{"formula": "post-titanite CaGe2O5", "case": "Te_Ge defect (6-fold site), 1 in 8", "xc": "r2SCAN meta-GGA", "energy of substitution [eV]": 4.49}
{"formula": "Zr6CoSn2", "sg": "#189", "case": "neutral Co_Zr defect (14-fold site), 27-atom cell, from the pure elements", "xc": "r2SCAN meta-GGA", "formation energy E_f [eV]": 1.36}